Calculated properties

Calculations on a F monovacancy (V_F) in barium magnesium fluoride (BaMgF4) (space group Cmc2_1, no. 36) (4a (0, 0.48, 0.35), allowed μi giving the lowest defect ΔHf) with r²SCAN with HSE06 band edges yield a charge-state +1 formation energy (EF at the VB maximum) of -6.52 eV, a charge-state 0 formation energy (EF at the VB maximum) of 1.12 eV and a charge-state -1 formation energy (EF at the VB maximum) of 9.07 eV.

With r²SCAN+rVV10 with HSE06 band edges, we obtain for a substitutional P impurity at the S site (P_S) in BaTeS3 (space group Pnma, no. 62) (Wyckoff position 8d at (0.12, 0.51, 0.84), chemical potential limit that minimizes the defect formation energy) a charge-state +3 formation energy (EF at the VB maximum) of 0.60 eV, a charge-state +2 formation energy (EF at the VB maximum) of 1.43 eV, a charge-state +1 formation energy (EF at the VB maximum) of 2.43 eV, a charge-state 0 formation energy (EF at the VB maximum) of 3.47 eV and a charge-state -1 formation energy (EF at the VB maximum) of 4.89 eV.